Calculated properties

gaseous ZnCl2(NCMe)⁺, doublet, cation of: (acetonitrile)dichlorozinc by ωB97X-D3(BJ) -> stockholder (Hirshfeld) charge on Zn 0.66 e, Hirshfeld charge on each Cl atom -0.03 e, Hirshfeld charge on the acetonitrile ligand 0.40 e, Hirshfeld spin population on the Zn atom 0.01, spin population (Hirshfeld) of each chlorine atom 0.49, Hirshfeld spin population on the acetonitrile ligand 0.00